strontium zirconium oxide (Sr₂Zr₃O₈) (C2/m, No. 12), negative charge carriers (e⁻) by r2SCAN + spin-orbit coupling -> Seebeck coefficient at 300 K (doping 1e+18 per cm³) -549 μV/K, Seebeck coefficient at 300 K (doping 1e+19 per cm³) -353 μV/K, Seebeck coefficient at 300 K (doping 1e+20 per cm³) -169 μV/K, Seebeck coefficient at 300 K (doping 1e+21 per cm³) -54 μV/K
barium palladium fluoride (BaPdF₄) (I4/mcm, No. 140), at 300 K by r2SCAN -> median free path (heat carriers) 27 nm, median speed (heat carriers) 1.8 km/s, median lifetime (heat carriers) 13 ps